DFT results

Compound  Space group  Case  Method  Work function φ [eV]  measured
Sr2BiF2  No. 139  (101) surface  r2SCAN+rVV10  3.5  -
TaPt2  No. 63  (010) surface  DFT-r2SCAN  5.0  -
U2Mo2C3  No. 12  (201) surface  DFT-PBEsol  3.8  -
ReCuAl2  No. 123  (211) surface  DFT-r2SCAN  4.5  -
K3BaMn6Ga2As8  P-3m1  (01-11) surface  DFT-r2SCAN  3.1  -
ScZr4N4  I4/m  (001) surface  DFT-r2SCAN  2.6  -
A15 Mo3Ge  -  (110) surface  DFT-r2SCAN  4.6  -
Li2Rh2H3  No. 65  (100) surface  DFT-r2SCAN  3.1  -
Os2TiAl  P4/mmm  (211) surface  DFT-r2SCAN  4.5  -
ordered PtHg0.2Zn0.8  No. 83  (211) surface  DFT-r2SCAN  5.0  -
Ca2YC6  No. 12  (131) surface  DFT-r2SCAN  2.8  -
Mg2RhPdIn2  No. 115  (112) surface  DFT-r2SCAN  4.1  -
orthorhombic dicobalt phosphide  -  (101) surface  DFT-r2SCAN  4.7  -
C40 TaSi2  P6422  (0001) surface  DFT-r2SCAN  4.2  TaSi2 (P6222): work function = 4.71 eV (298 K)
Mo3C2  No. 58  (101) surface  DFT-r2SCAN  4.0  -
CsNdCuTe3  No. 11  (10-1) surface  r2SCAN+rVV10  4.9  -
YZrB4  No. 191  (10-13) surface  DFT-r2SCAN  3.1  -
YTcB2  No. 62  (101) surface  DFT-r2SCAN  2.7  -
FePt2SbO8  P2  (100) surface  r2SCAN+U  6.8  -
HoScPd  No. 62  (010) surface  DFT-r2SCAN  3.4  -
Ca4Ti5N9  C2/m  (10-3) surface  DFT-r2SCAN  2.2  -
CaNiC  No. 131  (104) surface  DFT-r2SCAN  3.0  -
HfMnB4  No. 65  (221) surface  DFT-r2SCAN  4.4  -
BiPtSe  No. 198  (110) surface  r2SCAN+rVV10  5.0  -
NiZnAl4  No. 125  (101) surface, spin-restricted  DFT-r2SCAN  4.5  -
InBi2  P-3m1  (11-20) surface  r2SCAN+rVV10  4.2  -
antifluorite diiridium phosphide  -  (111) surface  DFT-r2SCAN  5.0  -
SrPd2Al2  No. 139  (105) surface  DFT-PBEsol  3.3  -
Li3Cd  No. 221  (110) surface  DFT-r2SCAN  2.6  -
AlTiN2  No. 166  (10-14) surface  DFT-r2SCAN  2.7  -
ZnPtTeO6  No. 102  (110) surface  DFT-r2SCAN  7.1  -
Fe4CoGa2  No. 166  (0001) surface  DFT-r2SCAN  4.4  -